monoclinic ZrO2(-111) hydroxylated to 4.5 bridged OH groups/nm², surface Zr atom (bonded to 6 O, and to S of the adsorbate; 1.6 Å below the adsorbate-free surface's top heavy atom) beside intact adsorbed MeSH, θ = 0.75 nm⁻² / r2SCAN+rVV10 (remark: at best metastable, as a reacted form is lower) / min. Zr-O bond distance 2.03 Å / largest bonded Zr–O distance 2.33 Å / Zr–S(ads) bond length 2.85 Å